Formula & Symmetry & Functional & Computed energy gap [eV] & lab value \\
\hline
BaAg$_2$SiSe$_4$ & I222 & HSE06 with spin-orbit coupling & 1.2 & BaAg2SiSe4 (tetragonal, I-42m): band gap 1.83 eV \\
Li2Mo3Te4 & P-1 & r2SCAN+rVV10 & 0.9 & - \\
AgGaV$_2$O$_7$ & C2 & HSE06 & 3.3 & - \\
Sr2HfO4 & Pbca & HSE06 & 5.7 & - \\
TlGa$_{19}$As$_{20}$ & I$\bar{4}$ & r2SCANh & 1.3 & - \\
BiGaO$_3$ & R$\bar{3}$ & HSE06+D3 & 4.2 & - \\
Be$_{27}$PoS$_{26}$ & R3m & HSE06 & 2.9 & - \\
LuBi2Cu3O3Se3 & Pmmn & HSE06 & 1.8 & - \\
Y$_{11}$AgNb$_3$ReO$_{28}$ & P1 & HSE06 & 2.0 & - \\
CrTi$_4$N$_5$ & I4/mmm & r²SCAN & 0.0 & - \\
Ta$_2$SbO$_6$F$_3$ & P$\bar{3}$c1 & HSE06 & 5.6 & - \\
Y7GeW8O32 & P1 & r2SCAN+U & 1.5 & - \\
Zr$_2$NiSi$_4$Te$_2$ & I4/mmm & r²SCAN & 0.0 & - \\
LiCdAl$_3$As$_4$ & P$\bar{4}$3m & r2SCAN+rVV10 & 1.7 & - \\
Zr$_7$Sn$_{15}$TaMoO$_{48}$ & P1 & HSE06 & 2.4 & - \\
Cs$_3$VO$_3$(O$_2$) & Cm & HSE06 & 4.4 & - \\